First-principles data

Compound; Space group; System; Theory; Remark; Result
gaseous (3-dimethylaminopropyl)dimethylindium (InMe2(dmp)); -; N atom (bonded to 3 C and In), isolated molecule; RPBE ΔSCF on r2SCAN+rVV10 geometries; its lab check passed, but lacked some of these elements; "N 1s binding energy (referenced to the vacuum level, calibrated to one measured line) 405.43 eV; nitrogen 1s core-electron binding energy shift (ΔCEBE) from N bonded to 3 H in gaseous NH3 -0.09 eV"
low-density amorphous InGaZnO4 (5.24 g/cm³); -; "O atom (bonded to 1 Ga and 2 Zn; 3.27 Å from the defect) at interstitial H (charge +1; as a hydroxyl; nearest metals Ga at 2.4 Å, Zn at 2.7 Å, Zn at 2.9 Å, Zn at 2.9 Å and Ga at 3.1 Å)"; r²SCAN; "such values missed their lab check; a learned potential made the glass"; "C_Q(¹⁷O) 5.22 MHz; asymmetry parameter η of the electric field gradient tensor 0.66"
Si-F scission by OH⁻ (aq., SiH(SiH3)2-F cluster for post-halogen-etch Si); -; associative pathway, 3 additional explicit waters, etchant concentration 1 mol/L; DLPNO-CCSD(T)/CBS//B3LYP-D4 plus ωB97M-V/SMD solvation; "this method missed its lab check; the change with temperature is unreliable; rough, as its top isn't a saddle"; common logarithm of the transition-state theory (TST) rate per bond per second in 1 molar etchant at 80 °C 5.3
free pair of neutral hydrogen and neon atoms; -; lowest-energy state found, with respect to the isolated atoms; scalar-relativistic r2SCAN; not checked against measurements; "interatomic potential at 0.05 Å 2137.3 eV; interatomic potential at 0.07 Å 1381.1 eV; interatomic potential at 0.1 Å 842.6 eV; interatomic potential at 0.125 Å 603.6 eV; interatomic potential at 0.15 Å 450.0 eV; interatomic potential at 0.2 Å 267.8 eV"
a-GaZnO (Ga:Zn = 1:2); -; "Ga atom (bonded to 4 O; 2.75 Å from the defect) at an O vacancy holding one H (charge -1; as H on metal; the missing O was bonded to 4 Zn; nearest metals Zn at 1.6 Å, Zn at 1.8 Å, Zn at 1.9 Å, Zn at 2.1 Å and Zn at 2.9 Å)"; r²SCAN; "not checked against measurements; a learned potential made the glass; it may ionize in a larger cell; metals trap two of the electrons, and in HSE06 such forms are almost never as stable as charge +1; without the cell's charged background, about 0.2 eV higher per unit of positive charge; with the core hole its sign may differ"; "initial-state Ga 1s core-level binding energy shift relative to the Ga average in the defect-free film -0.34 eV; initial-state Ga 1s core-level binding energy shift relative to the same atom in the defect-free structure -0.09 eV"
gas-phase dissociative ionization e⁻ + ZnH(OEt) → ZnH⁺ + OEt + 2 e⁻; -; -; r2SCAN-D4//ωB97X-D3(BJ); "not checked against measurements; a structure keeps a stray imaginary mode"; thermochemical threshold at 0 K 11.62 eV
SiO2(101) (α-cristobalite) with a surface hydroxyl density of 4.9 nm⁻² in the form of single silanols; -; "etch step (*O)Si(OH)3 + H2O(g) + H2O(g) → *OH + H2O(g) + Si(OH)4(g) (H2O breaking the last Si-O back bond, with a second H2O as the proton's relay; once the site has reacted with 2 H2O), simulation cell with a 1.63 nm² cross-section parallel to the surface"; RPBE//r2SCAN+rVV10; not checked against measurements; "ΔE_co-ads of the two molecules prior to reaction (negative means binding) -0.74 eV; ΔE_r from isolated reactants to desorbed products -0.09 eV; energy of the separated products relative to the separated reactants, at the most favourable site found -0.14 eV; energy of the adsorbed product state with respect to the separated reactants -0.78 eV; E_des of both gaseous products 0.69 eV"
Mo2C; Pbcn; dissolved W, rich limits set by the pure elements or spontaneous vacancies, ignoring other compounds; PBEsol on r2SCAN geometries; the same calculation in r2SCAN missed its lab check; "equilibrium E_a for Mo-vacancy-assisted diffusion from the ground-state site, Mo-rich 5.70 eV; activation energy for Mo-vacancy-mediated diffusion at equilibrium under C-rich conditions, referenced to the most stable site 5.40 eV"
4H-SiC; P63mc; interstitial Ti, 4H polytype, charge +2, spin 1, about C3v symmetry, nucleus: C with 4 Si at 1.78 to 1.90 Å, 3.99 Å from the atom with the most spin, mean of 3 alike; DD-PBE0 on HSE06 geometries; -; "isotropic ¹³C hyperfine coupling constant 5.01 MHz; ¹³C anisotropic hyperfine parameter b (A∥ = a + 2b) 0.71 MHz; atomic spin population (Voronoi partitioning) 0.008 electrons"
CaCu5-type LaCu5; -; grain-boundary-free, perfectly rough surfaces (p = 0), orientationally averaged; RPBE + a Boltzmann size-effect model; "not checked against measurements; its bulk resistivity comes from a calculation that missed its lab check"; "295 K resistivity of a 5 nm-thick film 41.1 μΩ-cm; 295 K resistivity of a 10 nm-thick film 34.4 μΩ-cm; 295 K resistivity of a 20 nm-thick film 31.1 μΩ-cm; 295 K resistivity of a 50 nm-thick film 29.2 μΩ-cm"
lone Au ad-atom directly on AlN(10-10), with no layer in between; -; -; r2SCAN+rVV10; -; "distance to the closest Al atom at the transition state for the easiest surface hop 2.64 Å; h_TS of the easiest hop (zero at the clean surface's outermost atom) 1.70 Å; q_Bader(TS), lowest-barrier hop -0.50 e; absolute Hirshfeld spin moment of the adatom at the saddle point of the easiest hop 0.39 μ_B"
Si; -; Ga–C defect pair (Ga_Si–C_i), total spin moment of 0 μB in the +1 charge state and 1 μB in the 0 charge state, with a metastable structure in the +1 charge state; HSE06; one charge would lose its carrier to a band; "charge-state transition level (+/0) referenced to the VBM -0.07 eV; charge-state transition level (+/0) under the CBM 1.21 eV"
gas-phase dissociative ionization e⁻ + CF3NO → CF2NO⁺ (much stretched) + F + 2 e⁻; -; parent molecule: trifluoronitrosomethane; B2GP-PLYP-D3(BJ)//ωB97X-D3(BJ); "this method's mean absolute error is over its lab check's limit; a ground state's spin is unsure; DFT may falsely share the charge between the ion's pieces"; thermochemical threshold at 0 K 13.75 eV
a-Ta2O5 (4.7 OH/nm²); -; "reaction [C5H7O2]* + MoCl5 → Cl* + [C5H7O2]MoCl4* at a full inhibitor layer of acetylacetone (enol) (bound by Hacac + OH* → C5H7O2* + H2O; 3.1 per nm²), cell footprint 1.27 nm²"; rev-vdW-DF2//r2SCAN+rVV10; "not checked against measurements; in the adsorbed product the ligand only bridges to the surface; one patch of a glass that a learned potential made; the slab has a lower form"; reaction energy from the separated reactants to the adsorbed products -0.47 eV
a-TiO2 (4.1 OH/nm²); -; "reaction O-H* + MoO2Cl2 → O-MoO2Cl* + HCl at a full inhibitor layer of trimethoxy(propyl)silane (bound by Si(nPr)(OMe)3 + H* → SiC5H13O2* + CH4O; 2.0 per nm²), less one molecule per cell,, A = 1.46 nm², P = 10 Pa"; transition-state theory on optB88-vdW//r2SCAN+rVV10; "not checked against measurements; one patch of a glass that a learned potential made; with estimated vibrations"; "log10(r_net / s⁻¹) per site at 250 °C, competing reactions neglected 1.3; log10(r_net / s⁻¹) per site at 400 °C, competing reactions neglected 0.8; log10(r_net / s⁻¹) per site at 550 °C, competing reactions neglected 0.6"
peroxide-type STH defect (q = +2) in a-Ga2O3; -; on atoms within a few Å of an O site at the VBM, initial O–Ga bond lengths 1.84, 1.92 and 2.11 Å; r²SCAN; "a learned potential made the glass; not checked against measurements, and a related check on crystals missed; a single hole may be bound too weakly; one site in one model; a lower form of another sort isn't counted; the holes would rather be in the valence band"; defect correlation energy U_eff -0.58 eV